DFT results

Calculations on the reaction B(CH3)3(g) → B(CH3)2* + CH3* (dissociative adsorption; the two halves go to the two atoms of one dimer) at whichever two nearby dimer atoms give the lowest path (bare Ge and bare Ge) on clean Ge(001) 2×1 (in-plane supercell area 2.56 nm²) with transition-state theory on RPBE//r2SCAN+rVV10 (remark: r2SCAN+rVV10 missed its lab check on barriers) yield a lg(r/s⁻¹) per free surface site, gas → TS, 1 Torr, 300 °C of -9.5, a lg(r/s⁻¹) per free surface site, gas → TS, 1 Torr, 400 °C of -8.1 and a lg(r/s⁻¹) per free surface site, gas → TS, 1 Torr, 500 °C of -6.9.